Simulation summary

- Hf₂Sn₂Se₃S₅ (Cm), sheet, layer count 1: HSE03 calculated band gap 0.55 eV